First-principles data

Task: estimate the DFT (PBEsol) result for ZrTiO4 (Pmma) (+0.75% uniaxial strain along [010]).
Answer: electron band mass 0.70 m_e

Task: estimate the DFT (r2SCAN) result for LaScAl2O6 (R32).
Answer: electron band mass 2.19 m_e

Q: What does PBEsol+D3 give for K2NiF4-type Sr₂SnO₄ (I4/mmm, tetragonal) (under biaxial strain of +1% in the (001) plane, other dimensions fixed)?
A: The electron band mass is 0.35 m_e.

Task: estimate the rev-vdW-DF2 result for InScO3 (P63/mmc) (-0.75% biaxial strain in the (0001) plane).
Answer: electron band mass 0.30 m_e

Q: What does rev-vdW-DF2 give for Ga4SeS3 (P-3m1) (P-3m1 order with 17% unlike pairs)?
A: The electron band mass is 0.17 m_e.

Q: What does DFT (PBE) give for PbHgSSe (R3m, rhombohedral)?
A: The electron band mass is 0.21 m_e.

Q: What does DFT (r2SCAN) give for TlCaBr3 (Pm-3m)?
A: The electron band mass is 0.48 m_e.

Q: What does PW91 give for Au2In2SSe3 (C2)?
A: The electron band mass is 0.27 m_e.